DFT results

We ran DFT (r2SCAN) on Ta$_4$MoFe$_3$ (#47) and found that its V/N is 14.9 Å^3/atom.

We ran DFT (r2SCAN) on Li$_2$ScIO$_6$ (#146) and found that its V/N is 10.4 Å^3/atom.

When Sc$_{12}$Co$_6$Pd (#204) is calculated with DFT (r2SCAN), the V/N is 18.6 Å^3/atom.

When Y8Ge3Se3S (R-3m) is calculated with r2SCAN+rVV10, the V/N is 25.4 Å^3/atom.